one antimony atom incorporated on the silicon sublattice of ScSi at 0.4 Å below the scandium-terminated (010) face, axes c < a < b, Sb relaxes off the site by RPBE on rescaled rev-vdW-DF2 geometries (remark: the same calculation in rev-vdW-DF2 missed its lab check on pure metals; run without spin, though it may be magnetic) => substitution energy (Sb taken from gaseous SbH3 minus 3/2 H2, Si returned to solid Si) -1.12 eV
zincblende Si0.5Ge0.5 (F-43m, no. 216), Nb_Si defect, an ordered alloy, charge 0, spin 1/2, about D2d symmetry, nucleus: Si with 4 Ge at 2.40 Å, 3.95 Å from the atom with the most spin, mean of 4 alike by PBEsol on HSE06 geometries => net spin on the atom (in its Voronoi cell) -0.002 electrons